* LaAgInGa2 [Imm2, no. 44]: PET-OMat-S (machine-learned potential) V/N 22.8 Å3/atom
* MAX-phase Mo2GaC: r2SCAN V/N 13.3 Å3/atom